DFT results

YLu$_3$O$_6$ [Cm]
functional: r²SCAN
average nearest-neighbor distance around Y (CN = 7): 2.351 Å
average nearest-neighbor distance around Lu (CN = 7): 2.329 Å

YTaO$_4$ [P2$_1$]
functional: GGA-PBEsol
average nearest-neighbor distance around Y (CN = 7): 2.294 Å